1. monoclinic Sr2Ag2Ge in C2/c, no. 15: r2SCAN meta-GGA D(E_F) 0.14 per eV per atom
2. orthorhombic V3Mo3B4 in Amm2, no. 38: r2SCAN meta-GGA D(E_F) 0.47 per eV per atom
3. orthorhombic Ca2Mg2Cu in Ibam, no. 72: r2SCAN meta-GGA D(E_F) 0.64 per eV per atom
4. orthorhombic HoNiAl2 in Cmcm, no. 63: r2SCAN meta-GGA D(E_F) 0.39 per eV per atom
5. cubic Ni2Au in Fd-3m, no. 227: r2SCAN meta-GGA D(E_F) 0.81 per eV per atom
6. Pb2MgIrO6 in P21/c: r2SCAN meta-GGA D(E_F) 0.060 per eV per atom
7. tetragonal Au2ZrGe in P4/mmm, no. 123: r2SCAN meta-GGA D(E_F) 0.30 per eV per atom
8. tetragonal Zr2Ni9Sn in P4/mmm, no. 123: r2SCAN meta-GGA D(E_F) 0.16 per eV per atom
9. Y2Ti3Si4 in P21/c: r2SCAN meta-GGA D(E_F) 0.65 per eV per atom
10. monoclinic Mo3MnB4 in Pm, no. 6: r2SCAN meta-GGA D(E_F) 0.35 per eV per atom
11. tetragonal BaIr2GeAs in I4mm, no. 107: r2SCAN meta-GGA D(E_F) 0.40 per eV per atom
12. monoclinic Y2PdGe2 in C2/m, no. 12: r2SCAN meta-GGA D(E_F) 0.42 per eV per atom
13. orthorhombic Ca8Rh3Ag2 in Cmmm, no. 65: r2SCAN meta-GGA D(E_F) 0.35 per eV per atom
14. cubic CeSn3 in Pm-3m, no. 221: r2SCAN meta-GGA D(E_F) 0.76 per eV per atom
15. hexagonal LaPd2Al in P63/mmc, no. 194: r2SCAN meta-GGA D(E_F) 0.51 per eV per atom
16. monoclinic Li2PaI8 in C2/m, no. 12: r2SCAN+rVV10 D(E_F) 0.14 per eV per atom
17. orthorhombic Ag3GeF8 in C222, no. 21: r2SCAN meta-GGA D(E_F) 0.44 per eV per atom
18. Au2GaSb in R3m: r2SCAN meta-GGA D(E_F) 0.34 per eV per atom
19. Sr3Ni6As4P2 in Immm: r2SCAN meta-GGA D(E_F) 0.60 per eV per atom
20. monoclinic Pr4Mg7Ge6 in C2/m, no. 12: r2SCAN meta-GGA D(E_F) 0.42 per eV per atom
21. tetragonal ThAu2Al2 in P4/nmm, no. 129: r2SCAN meta-GGA D(E_F) 0.36 per eV per atom
22. tetragonal Ni4Al3Si in P4/mmm, no. 123: r2SCAN meta-GGA D(E_F) 0.33 per eV per atom
23. orthorhombic Rh5Pt in Amm2, no. 38: r2SCAN meta-GGA D(E_F) 1.70 per eV per atom
24. Co2PtSn4 in R-3m: r2SCAN meta-GGA D(E_F) 0.52 per eV per atom